Calculated properties

amorphous InGaZnO4, reaction Ga-O + NH3 → Ga-NH2 + H-O of one molecule with one Ga-O bond, at one 1.84 Å bond picked as typical, with the attacked Ga bonded to 4 O, and the leaving O to 2 Ga and 1 Zn at angles of 118° and 122° to the bond; transition-state theory on r2SCAN+rVV10 (remark: not checked against measurements; a learned potential made the glass; other bonds change too; may be several orders of magnitude too high; the search is unsure in glasses with a metal; includes the molecule's move from another atom, where it may react more easily; rough, as the saddle's unstable mode wasn't resolved; the attacked bond doesn't fully break; no tunnelling or back reaction); log10 of the rate constant in s⁻¹ from the pre-reaction complex at 25 °C -15.9
hexagonal La2O3 (P-3m1), Sn_La, charge 0, spin 1/2, about C3v symmetry, nucleus: La with 7 O at 2.40 to 2.74 Å, 5.63 Å from the atom with the most spin, mean of 3 alike; r2SCAN on HSE06 geometries (remark: this charge is never the stable one); local spin population from Voronoi analysis 0.002 electrons
clean α-Al2O3(0001) surface, surface O atom (bonded to 3 Al, and to Si of the adsorbate; 0.2 Å below the adsorbate-free surface's top heavy atom) beside the adsorbed product of the step SiCl3* → SiCl2* + Cl* (earlier: Si2Cl6 dissociates at its bond to SiCl3; SiCl3 = trichlorosilyl), coverage 0.73 per nm²; HSE06 ΔSCF on r2SCAN+rVV10 geometries (remark: its lab check passed, but had no case like this; the product may have lower forms); O 1s core ionization energy (relative to the vacuum level of the surface with no adsorbate, calibrated using one experimental peak) 537.51 eV; XPS chemical shift of O 1s from the substrate component 2.28 eV
amorphous indium gallium zinc oxide with an atomic ratio of In:Ga:Zn = 2:3:1, O atom (bonded to 1 In and 2 Ga; 2.98 Å from the defect) at interstitial H (charge -1; as H on metal; nearest metals Ga at 1.7 Å, In at 1.9 Å, Ga at 2.8 Å, Ga at 3.0 Å and Ga at 3.0 Å); HSE06 on r2SCAN geometries (remark: such values missed their lab check; a learned potential made the glass; usually not the lowest form at this charge; the sign means little, as η is near 1); ¹⁷O quadrupolar coupling constant C_Q -3.53 MHz
NH2-terminated α-cristobalite SiO2(101) (4.9 NH2/nm²), surface N atom (bonded to H and Si, and to Zr of the adsorbate; accepting an H bond from N; level with the adsorbate-free surface's top heavy atom) beside the adsorbed product of the step N-H* + Zr(NMe2)4 → N-Zr(NMe2)3* + HNMe2, coverage 0.61 per nm²; r2SCAN on r2SCAN+rVV10 geometries (remark: one of several forms of this termination; the surface is metastable, as it has a lower form; the product may have lower forms); ground-state partial charge on N from Bader analysis -1.82 e; final-state Bader charge of N, including the core-hole charge -1.47 e
IrAl (Pm-3m), vacancy-assisted tantalum migration, on Ir's site, paired with a vacancy of Ir; r2SCAN meta-GGA (remark: not checked against measurements; the ideal crystal is unstable in this method); vacancy–solute binding energy, positive for attraction 0.10 eV
surface reaction NiN(ads) → Ni(ads) + N(ads) on Al-terminated NiAl(100); RPBE//rev-vdW-DF2; ETS − EIS, with the adsorbed reactant as initial state 0.23 eV
amorphous gallium zinc oxide with an atomic Ga:Zn ratio of 2:1, O atom (of a hydroxyl; neighbours Ga at 1.91 Å (which has 5 O), Zn at 1.94 Å (4 O); H at 0.975 Å; 0.97 Å from the defect) at interstitial H (charge +1; as a hydroxyl; nearest metals Zn at 2.3 Å, Ga at 2.4 Å, Ga at 2.9 Å, Zn at 3.0 Å and Ga at 3.1 Å); r2SCAN ΔSCF (remark: a learned potential made the glass; includes a lasting rearrangement of the glass; without the cell's charged background, about 0.2 eV higher per unit of positive charge); O 1s binding energy relative to the average for oxygen in the defect-free film 1.20 eV
amorphous In-Ga-Zn oxide (In:Ga:Zn = 2:1:1), O atom (neighbours In at 2.05 Å (which has 5 O), In at 2.09 Å (6 O), In at 2.19 Å (6 O); 2.94 Å from the defect) at an O vacancy (charge 0; the missing O was bonded to 1 In, 2 Ga and 1 Zn; nearest metals Ga at 1.6 Å, Ga at 1.6 Å, In at 2.2 Å, Zn at 2.4 Å and In at 3.7 Å), 1 eV broadening, energy scale calibrated to ZnO's measured peak; r2SCAN with a full core hole (remark: such values missed their lab check; a learned potential made the glass); O K-edge XANES onset energy at σ = 0.25 Mb 530.92 eV; spectral centroid Ec of the oxygen K-edge absorption in the range 528 to 548 eV 538.14 eV; position of the 1st of 2 absorption peaks at the O K edge 533.1 eV; energy of the 2nd of 2 peaks in the O K-edge XANES 538.3 eV
a-HfO2 with an areal OH density of 6.7 nm⁻², recoil ejection of H from the surface, kick along the outward normal to the H atom, which has 1 H-O bond to the surface and is outermost, 1.19 nm² cell at 0 K; PBEsol on r2SCAN geometries (remark: not checked against measurements; a learned potential made the glass); vertical dissociation energy for removing a neutral hydrogen atom at fixed geometry 5.42 eV
Si(111), with one H on each top Si atom, then modified (H replaced by Br: 7.8 per nm²), recoil ejection of SiBr from the surface, kick along the outward normal to the group SiBr as a whole, which has 3 Si-Si bonds to the surface and whose Si lies 2.23 Å below the highest atom, 1.15 nm² cell at 0 K; r2SCAN molecular dynamics (remark: this method missed its lab check on differences between elements' cohesive energies; a weaker kick already tears the group apart; the threshold for a recoil of one of its atoms alone could be quite different); threshold energy for recoil ejection 15.7 eV; minimum recoil energy for ejection over the removal energy at frozen geometry 2.60
adsorbed MoF5 + adsorbed Si → adsorbed MoF4 + adsorbed SiF on Si-terminated Mo5Si3(110); rev-vdW-DF2 (remark: a much lower path may exist); TS Mo···F distance (bond cleavage) 2.08 Å; forming F-Si bond distance at the TS 2.16 Å; imaginary frequency of the transition state (magnitude, rigid slab) 210 1/cm; total net Bader charge of the adsorbed species in the TS geometry -0.75 e; ΔZPE‡ (forward) -0.04 eV
dissociation of adsorbed CH3CHCHC to adsorbed CH3CCHC and H on Sc/Si-terminated ScSi(010) (unit cell with c < a < b); optB88-vdW//rev-vdW-DF2 (remark: the same calculation in rev-vdW-DF2 missed its lab check); ETS − EIS, with the adsorbed reactant as initial state 0.80 eV
bixbyite Y2O3, Cu_Y, on the Y site with 6 O neighbours at a mean 2.28 Å, net spin 1 μB at charge -1 and 0 μB at charge -2; r2SCAN meta-GGA (remark: it has rearranged away from the named sites; such energies were too low in their lab check); vertical photoluminescence energy for electron capture at charge -1 0.52 eV; vertical excitation energy from the defect level to the CBM, initial charge state -2 3.42 eV
amorphous gallium zinc oxide with an atomic Ga:Zn ratio of 1:5, O atom (bonded to 1 Ga and 3 Zn; 3.80 Å from the defect) at interstitial H (charge -1; as a hydroxyl; nearest metals Zn at 2.5 Å, Zn at 2.5 Å, Zn at 2.8 Å, Zn at 2.9 Å and Ga at 3.0 Å); HSE06 on r2SCAN geometries (remark: such values missed their lab check; a learned potential made the glass; metals trap two of the electrons, and in HSE06 such forms are almost never as stable as charge +1; includes a lasting rearrangement of the glass); ¹⁷O quadrupolar coupling constant C_Q -3.00 MHz
β-phase Si3N4(0001) with surface densities of 6.0 nm⁻² for fluorine and 6.0 nm⁻² for NH, etch step (*N)SiF3 + Cl(g) → *N• + SiClF3(g) (Cl• breaking the last Si-N back bond, from the Si side; once the site has reacted with 2 HF), 1.50 nm² cell; transition-state theory on r2SCAN+rVV10 (remark: this method missed its lab check on barriers; semilocal DFT tends to lower or remove radicals' barriers); base-10 logarithm of the forward rate constant in s⁻¹ at 25 °C, with the adsorbed state as the initial state 2.4; base-10 logarithm of the forward rate constant in s⁻¹ at 250 °C, with the adsorbed state as the initial state 6.6; base-10 logarithm of the forward rate constant in s⁻¹ at 600 °C, with the adsorbed state as the initial state 8.9
amorphous In2O3, H atom (of a hydroxyl; nearest O at 1.015 and 1.61 Å; its O has In at 2.14 Å (which has 5 O), In at 2.27 Å (6 O), In at 2.42 Å (6 O)) at interstitial H (charge +1; as a hydroxyl; nearest metals In at 2.5 Å, In at 2.6 Å, In at 2.7 Å, In at 2.8 Å and In at 2.9 Å); HSE06 on r2SCAN geometries (remark: such values missed their lab check, which had only other elements; a learned potential made the glass); ²H quadrupole coupling C_Q (eQV_zz/h) 0.160 MHz; η (EFG) 0.07
RuTi (Pm-3m), Si_Ti, rich limits set by the pure elements or spontaneous vacancies, ignoring other compounds; RPBE on r2SCAN geometries (remark: not checked against measurements); heat of solution of bulk silicon at the Ru-rich limit -1.64 eV; heat of solution of bulk silicon at the Ti-rich limit -0.16 eV
ZrO2(-111) (monoclinic, hydroxylated, bridging OH at 4.5 nm⁻²), surface O atom (bonded to 3 Zr, and to Zr of the adsorbate; 1.1 Å below the adsorbate-free surface's top heavy atom) beside the adsorbed product of the step O-H* + ZrBr4 → O-ZrBr3* + HBr, coverage 0.75 per nm²; r2SCAN on r2SCAN+rVV10 geometries (remark: the product may have lower forms); ground-state partial charge on O from Bader analysis -1.33 e; final-state Bader charge of O, including the core-hole charge -0.83 e
polar Pca2_1 Hf0.5Zr0.5O2(001) slab between the Ta faces of two TaN(111) electrodes shorted together, 8 cation planes thick, ordered alloy, rock-salt TaN strained to fit the film, abrupt single-domain model, polarization counted from cubic fluorite, with 1 O removed for each outermost cation at its top interface, polarized toward the top interface, at the interface that the polarization points toward; r2SCAN+rVV10 (remark: not checked against measurements; an electrode reconstructed; the film reconstructed here); interlayer spacing between the last cation layer of the film and the first electrode layer 2.51 Å; electrode rumpling (first atomic layer) 0.46 Å; Bader charge summed over the near half of the electrode, per interface area -4.13 e/nm²
Ir (Fm-3m), Rh randomly substituted for Ir, 25.0 per 100 lattice sites, atoms at rest, averaged over directions; LDA + Kubo-Greenwood on PBEsol geometries (remark: spin-orbit coupling, which is left out, would probably raise it); residual electrical resistivity 3.1 μΩ cm; residual electrical resistivity normalized by defect concentration 0.12 μΩ cm per % of sites
amorphous indium zinc oxide with an atomic In:Zn ratio of 1:2, O atom (bonded to 1 In and 3 Zn; 3.78 Å from the defect) at an O vacancy holding one H (charge -1; as H on metal; the missing O was bonded to 1 In and 3 Zn; nearest metals Zn at 1.9 Å, Zn at 2.1 Å, In at 2.3 Å, Zn at 2.4 Å and Zn at 2.8 Å); HSE06 on r2SCAN geometries (remark: such values missed their lab check; a learned potential made the glass; it may ionize in a larger cell; metals trap two of the electrons, and in HSE06 such forms are almost never as stable as charge +1); ¹⁷O quadrupolar coupling constant C_Q 3.96 MHz
atomic P on the Mo(100) surface, 1.3 P atoms/nm², most stable site; BEEF-vdW on rescaled rev-vdW-DF2 geometries (remark: the same calculation in rev-vdW-DF2 missed its lab check on pure metals); binding energy of P to the surface with respect to gaseous PH3 minus 3/2 H2 (negative when exothermic) -3.23 eV
gaseous SiH3(OH), name: silanol; binary-encounter-Bethe (BEB) theory on Hartree-Fock orbitals with an ωB97M-V threshold (remark: this method missed its lab check); peak electron-impact TICS 5.76 Å²